Compound, System, Method, Remark, "Distance from the Co atom to its nearest neighbour, As (charge -1) [Å]", Displacement of the Co atom from the lattice site (charge -1) [Å]
luzonite-type Ga3AlAs4, "Co_{Ga} center, chemically ordered alloy", HSE06, this charge state isn't settled, 2.42, 0.00